First-principles data

r²SCAN shifted to the HSE06 gap predicts that BaGeO3 [P-62m] has an E_onset (direct absorption, α = 1/μm) of 5.48 eV, a theoretical offset of the absorption onset above the band gap of 0.46 eV, an E_onset (direct absorption, α = 10/μm) of 6.15 eV, a direct absorption coefficient at 589 nm of 0.00 per μm and an ideal solar cell efficiency η (thickness L = 0.5 μm, direct absorption) of 0.0 %.

r²SCAN+rVV10 shifted to the HSE06 gap predicts that C16H20F12O4 [P-1] has an E_onset (direct absorption, α = 1/μm) of 8.29 eV, a theoretical offset of the absorption onset above the band gap of 0.21 eV, an E_onset (direct absorption, α = 10/μm) of 8.63 eV, a direct absorption coefficient at 589 nm of 0.00 per μm and an ideal solar cell efficiency η (thickness L = 0.5 μm, direct absorption) of 0.0 %.

r²SCAN+rVV10 shifted to the HSE06 gap gives C4H3BrN2 [P21/c] an E_onset (direct absorption, α = 1/μm) of 4.54 eV, a theoretical offset of the absorption onset above the band gap of 0.04 eV, an E_onset (direct absorption, α = 10/μm) of 4.76 eV, a direct absorption coefficient at 589 nm of 0.00 per μm and an ideal solar cell efficiency η (thickness L = 0.5 μm, direct absorption) of 0.0 %.

r²SCAN+rVV10 shifted to the HSE06 gap predicts that C13H14BrNO2S2 [P-1] has an E_onset (direct absorption, α = 1/μm) of 3.02 eV, a theoretical offset of the absorption onset above the band gap of 0.02 eV, an E_onset (direct absorption, α = 10/μm) of 3.10 eV, a direct absorption coefficient at 589 nm of 0.00 per μm and an ideal solar cell efficiency η (thickness L = 0.5 μm, direct absorption) of 4.3 %.

r²SCAN shifted to the HSE06 gap gives the zinc tantalum oxide Zn4Ta2O9 [Pbcn] an E_onset (direct absorption, α = 1/μm) of 5.65 eV, a theoretical offset of the absorption onset above the band gap of 0.61 eV, an E_onset (direct absorption, α = 10/μm) of 5.89 eV, a direct absorption coefficient at 589 nm of 0.00 per μm and an ideal solar cell efficiency η (thickness L = 0.5 μm, direct absorption) of 0.0 %.

r²SCAN+U shifted to the HSE06 gap predicts that manganoblödite (Na2Mn(SO4)2·4H2O) has an E_onset (direct absorption, α = 1/μm) of 7.47 eV, a theoretical offset of the absorption onset above the band gap of 1.87 eV, an E_onset (direct absorption, α = 10/μm) of 8.81 eV, a direct absorption coefficient at 589 nm of 0.00 per μm and an ideal solar cell efficiency η (thickness L = 0.5 μm, direct absorption) of 0.0 %.

r²SCAN+rVV10 shifted to the HSE06 gap predicts that B6CrH16 [P-1] has an E_onset (direct absorption, α = 1/μm) of 3.46 eV, a theoretical offset of the absorption onset above the band gap of 0.16 eV, an E_onset (direct absorption, α = 10/μm) of 6.13 eV, a direct absorption coefficient at 589 nm of 0.00 per μm and an ideal solar cell efficiency η (thickness L = 0.5 μm, direct absorption) of 1.3 %.

r²SCAN shifted to the HSE06 gap gives Li2PbS3SeSi [Cm] an E_onset (direct absorption, α = 1/μm) of 2.88 eV, a theoretical offset of the absorption onset above the band gap of 0.09 eV, an E_onset (direct absorption, α = 10/μm) of 3.03 eV, a direct absorption coefficient at 589 nm of 0.00 per μm and an ideal solar cell efficiency η (thickness L = 0.5 μm, direct absorption) of 5.8 %.

r²SCAN+rVV10 shifted to the HSE06 gap predicts that C6H5Cl3KNO5Ru [P-1] has an E_onset (direct absorption, α = 1/μm) of 3.25 eV, a theoretical offset of the absorption onset above the band gap of 0.03 eV, an E_onset (direct absorption, α = 10/μm) of 3.32 eV, a direct absorption coefficient at 589 nm of 0.00 per μm and an ideal solar cell efficiency η (thickness L = 0.5 μm, direct absorption) of 2.4 %.

r²SCAN+U shifted to the HSE06 gap predicts that FFeO3Se [P2_1/c] has an E_onset (direct absorption, α = 1/μm) of 3.76 eV, a theoretical offset of the absorption onset above the band gap of 0.01 eV, an E_onset (direct absorption, α = 10/μm) of 3.85 eV, a direct absorption coefficient at 589 nm of 0.00 per μm and an ideal solar cell efficiency η (thickness L = 0.5 μm, direct absorption) of 0.4 %.

r²SCAN+rVV10 shifted to the HSE06 gap predicts that C10H10Cu3N4O12 [P21/c] has an E_onset (direct absorption, α = 1/μm) of 3.65 eV, a theoretical offset of the absorption onset above the band gap of 0.03 eV, an E_onset (direct absorption, α = 10/μm) of 3.70 eV, a direct absorption coefficient at 589 nm of 0.00 per μm and an ideal solar cell efficiency η (thickness L = 0.5 μm, direct absorption) of 0.7 %.

r²SCAN shifted to the HSE06 gap gives AsO6TeTl [P312] an E_onset (direct absorption, α = 1/μm) of 3.50 eV, a theoretical offset of the absorption onset above the band gap of 0.27 eV, an E_onset (direct absorption, α = 10/μm) of 4.72 eV, a direct absorption coefficient at 589 nm of 0.00 per μm and an ideal solar cell efficiency η (thickness L = 0.5 μm, direct absorption) of 1.1 %.

r²SCAN+rVV10 shifted to the HSE06 gap gives C2H6KNO4S2 [P2_1/c] an E_onset (direct absorption, α = 1/μm) of 7.79 eV, a theoretical offset of the absorption onset above the band gap of 0.55 eV, an E_onset (direct absorption, α = 10/μm) of 8.46 eV, a direct absorption coefficient at 589 nm of 0.00 per μm and an ideal solar cell efficiency η (thickness L = 0.5 μm, direct absorption) of 0.0 %.

r²SCAN shifted to the HSE06 gap gives ClDyMoO4 [C2/m] (remark: 4f levels left out) an E_onset (direct absorption, α = 1/μm) of 4.43 eV, a theoretical offset of the absorption onset above the band gap of 0.63 eV, an E_onset (direct absorption, α = 10/μm) of 5.06 eV, a direct absorption coefficient at 589 nm of 0.00 per μm and an ideal solar cell efficiency η (thickness L = 0.5 μm, direct absorption) of 0.0 %.

r²SCAN shifted to the HSE06 gap predicts that InKP2S7 [C2] has an E_onset (direct absorption, α = 1/μm) of 3.36 eV, a theoretical offset of the absorption onset above the band gap of 0.16 eV, an E_onset (direct absorption, α = 10/μm) of 3.68 eV, a direct absorption coefficient at 589 nm of 0.00 per μm and an ideal solar cell efficiency η (thickness L = 0.5 μm, direct absorption) of 2.1 %.

r²SCAN shifted to the HSE06 gap predicts that the silver niobium fluoride AgNb2F11 [Ibam] has an E_onset (direct absorption, α = 1/μm) of 4.17 eV, a theoretical offset of the absorption onset above the band gap of 0.05 eV, an E_onset (direct absorption, α = 10/μm) of 4.46 eV, a direct absorption coefficient at 589 nm of 0.00 per μm and an ideal solar cell efficiency η (thickness L = 0.5 μm, direct absorption) of 0.0 %.

r²SCAN+rVV10 shifted to the HSE06 gap gives BF4ISn [C2/m] an E_onset (direct absorption, α = 1/μm) of 4.33 eV, a theoretical offset of the absorption onset above the band gap of 0.26 eV, an E_onset (direct absorption, α = 10/μm) of 4.72 eV, a direct absorption coefficient at 589 nm of 0.00 per μm and an ideal solar cell efficiency η (thickness L = 0.5 μm, direct absorption) of 0.0 %.

r²SCAN+U shifted to the HSE06 gap gives the francium uranium chloride Fr2UCl6 [P-3m1] an E_onset (direct absorption, α = 1/μm) of 4.81 eV, a theoretical offset of the absorption onset above the band gap of 1.60 eV, an E_onset (direct absorption, α = 10/μm) of 5.38 eV, a direct absorption coefficient at 589 nm of 0.00 per μm and an ideal solar cell efficiency η (thickness L = 0.5 μm, direct absorption) of 0.3 %.

r²SCAN shifted to the HSE06 gap predicts that TlAlF4 [C2/c] has an E_onset (direct absorption, α = 1/μm) of 5.60 eV, a theoretical offset of the absorption onset above the band gap of 0.10 eV, an E_onset (direct absorption, α = 10/μm) of 5.63 eV, a direct absorption coefficient at 589 nm of 0.00 per μm and an ideal solar cell efficiency η (thickness L = 0.5 μm, direct absorption) of 0.0 %.

r²SCAN shifted to the HSE06 gap gives NaMgHSe [R-3m] an E_onset (direct absorption, α = 1/μm) of 4.37 eV, a theoretical offset of the absorption onset above the band gap of 0.32 eV, an E_onset (direct absorption, α = 10/μm) of 4.73 eV, a direct absorption coefficient at 589 nm of 0.00 per μm and an ideal solar cell efficiency η (thickness L = 0.5 μm, direct absorption) of 0.0 %.

r²SCAN shifted to the HSE06 gap with spin–orbit coupling gives ClO3TlU [P2_1/m] an E_onset (direct absorption, α = 1/μm) of 3.12 eV, a theoretical offset of the absorption onset above the band gap of 0.03 eV, an E_onset (direct absorption, α = 10/μm) of 3.56 eV, a direct absorption coefficient at 589 nm of 0.00 per μm and an ideal solar cell efficiency η (thickness L = 0.5 μm, direct absorption) of 3.0 %.

r²SCAN shifted to the HSE06 gap predicts that CF2N2Sr2 [P-3m1] has an E_onset (direct absorption, α = 1/μm) of 6.36 eV, a theoretical offset of the absorption onset above the band gap of 1.36 eV, an E_onset (direct absorption, α = 10/μm) of 6.53 eV, a direct absorption coefficient at 589 nm of 0.00 per μm and an ideal solar cell efficiency η (thickness L = 0.5 μm, direct absorption) of 0.0 %.

r²SCAN+rVV10 shifted to the HSE06 gap predicts that C8H24Cl4N2Pb [Cmc2_1] has an E_onset (direct absorption, α = 1/μm) of 4.05 eV, a theoretical offset of the absorption onset above the band gap of 0.02 eV, an E_onset (direct absorption, α = 10/μm) of 4.70 eV, a direct absorption coefficient at 589 nm of 0.00 per μm and an ideal solar cell efficiency η (thickness L = 0.5 μm, direct absorption) of 0.0 %.

r²SCAN+U shifted to the HSE06 gap predicts that Ca3YMn3O3(BO3)4 [Pm] has an E_onset (direct absorption, α = 1/μm) of 3.37 eV, a theoretical offset of the absorption onset above the band gap of 0.22 eV, an E_onset (direct absorption, α = 10/μm) of 4.94 eV, a direct absorption coefficient at 589 nm of 0.00 per μm and an ideal solar cell efficiency η (thickness L = 0.5 μm, direct absorption) of 1.8 %.